First-principles data

r²SCAN + spin-orbit coupling predicts that holes in Y2Zr2O7 [Fd-3m] has a thermopower at 900 K for a doping level of 1e+18 cm⁻³ of 832 μV K⁻¹, a thermopower at 900 K for a doping level of 1e+19 cm⁻³ of 634 μV K⁻¹, a thermopower at 900 K for a doping level of 1e+20 cm⁻³ of 435 μV K⁻¹ and a thermopower at 900 K for a doping level of 1e+21 cm⁻³ of 236 μV K⁻¹.
r²SCAN + spin-orbit coupling gives electrons in tetragonal TlInSe2 [I4/mcm] (remark: The undoped crystal's own electrons and holes change the coefficient by 10 μV/K or more up to 10¹⁸ per cm³ at 900 K, and the second set's often at heavier doping and lower temperature too. Those values hang on the gap, and on giving electrons and holes the same relaxation time. r2SCAN usually makes a gap too narrow. HSE06 gives these bands a gap of 0.89 eV) a thermopower at 900 K for a doping level of 1e+18 cm⁻³ of -383 μV K⁻¹, a thermopower at 900 K for a doping level of 1e+19 cm⁻³ of -366 μV K⁻¹ and a thermopower at 900 K for a doping level of 1e+20 cm⁻³ of -188 μV K⁻¹.
r²SCAN + spin-orbit coupling gives electrons in LaAsS [Pnma] (remark: The undoped crystal's own electrons and holes change the coefficient by 10 μV/K or more up to 10¹⁸ per cm³ at 300 K, up to 10¹⁹ at 600 K and up to 10²⁰ at 900 K, and the second set's often at heavier doping and lower temperature too. Those values hang on the gap, and on giving electrons and holes the same relaxation time. r2SCAN usually makes a gap too narrow. HSE06 gives these bands a gap of 0.11 eV) a thermopower at 900 K for a doping level of 1e+18 cm⁻³ of -56 μV K⁻¹, a thermopower at 900 K for a doping level of 1e+19 cm⁻³ of -81 μV K⁻¹ and a thermopower at 900 K for a doping level of 1e+20 cm⁻³ of -117 μV K⁻¹.
r²SCAN + spin-orbit coupling gives electrons in AgP₃Se₆ [C2] (remark: The undoped crystal's own electrons and holes change the coefficient by 10 μV/K or more up to 10¹⁸ per cm³ at 900 K, and the second set's often at heavier doping and lower temperature too. Those values hang on the gap, and on giving electrons and holes the same relaxation time. r2SCAN usually makes a gap too narrow. HSE06 gives these bands a gap of 1.38 eV) a thermopower at 900 K for a doping level of 1e+18 cm⁻³ of -593 μV K⁻¹, a thermopower at 900 K for a doping level of 1e+19 cm⁻³ of -470 μV K⁻¹, a thermopower at 900 K for a doping level of 1e+20 cm⁻³ of -279 μV K⁻¹ and a thermopower at 900 K for a doping level of 1e+21 cm⁻³ of -113 μV K⁻¹.
r²SCAN + spin-orbit coupling gives holes in Cu2HgSiSe2S2 [C2] (remark: The undoped crystal's own electrons and holes change the coefficient by 10 μV/K or more up to 10¹⁸ per cm³ at 600 K and up to 10¹⁹ at 900 K, and the second set's often at heavier doping and lower temperature too. Those values, of which some even have their sign reversed, hang on the gap, and on giving electrons and holes the same relaxation time. r2SCAN usually makes a gap too narrow. HSE06 gives these bands a gap of 1.19 eV) a thermopower at 900 K for a doping level of 1e+18 cm⁻³ of -151 μV K⁻¹, a thermopower at 900 K for a doping level of 1e+19 cm⁻³ of 181 μV K⁻¹, a thermopower at 900 K for a doping level of 1e+20 cm⁻³ of 371 μV K⁻¹ and a thermopower at 900 K for a doping level of 1e+21 cm⁻³ of 198 μV K⁻¹.
HSE06 + spin-orbit coupling predicts that electrons in CIPS (CuInP₂S₆) [Cc] has a thermopower at 900 K for a doping level of 1e+18 cm⁻³ of -526 μV K⁻¹, a thermopower at 900 K for a doping level of 1e+19 cm⁻³ of -331 μV K⁻¹, a thermopower at 900 K for a doping level of 1e+20 cm⁻³ of -158 μV K⁻¹ and a thermopower at 900 K for a doping level of 1e+21 cm⁻³ of -66 μV K⁻¹.
HSE06 + spin-orbit coupling predicts that holes in CaMg₂Sb₂ [P3̄m1] has a thermopower at 900 K for a doping level of 1e+18 cm⁻³ of 544 μV K⁻¹, a thermopower at 900 K for a doping level of 1e+19 cm⁻³ of 355 μV K⁻¹ and a thermopower at 900 K for a doping level of 1e+20 cm⁻³ of 181 μV K⁻¹.
r²SCAN + spin-orbit coupling predicts that holes in CaNb₂O₃(PO₄)₂ [C2/c] (remark: The holes are so heavy that they may hop rather than move in bands, which the calculation assumes) has a thermopower at 900 K for a doping level of 1e+18 cm⁻³ of 820 μV K⁻¹, a thermopower at 900 K for a doping level of 1e+19 cm⁻³ of 622 μV K⁻¹, a thermopower at 900 K for a doping level of 1e+20 cm⁻³ of 424 μV K⁻¹ and a thermopower at 900 K for a doping level of 1e+21 cm⁻³ of 233 μV K⁻¹.